First-principles data

Task: estimate the PET-MAD-S 1.6+D3(BJ) (machine-learned potential) result for Cd3Hg2S2Te3 (Imm2).
Answer: atomic volume 30 Å³ per atom

Task: estimate the MACE-MPA-0 (machine-learned potential) result for ordered Hf0.5Zr0.5GeO4 (No. 119).
Answer: atomic volume 12 Å³ per atom

Q: What does DFT (LDA) give for Co2Fe8GaSn (No. 139) (remark: doubtful: it includes the strain energy of another functional's geometry)?
A: The excess enthalpy over a mechanical mixture of P4/mmm Fe4CoGa and P4/mmm Fe4CoSn is -0.813 meV atom⁻¹.

Q: What does DFT (r2SCAN) give for Cu3V (No. 225)?
A: The min. optical phonon freq. at Γ (imag. as negative) is 182.0 1/cm.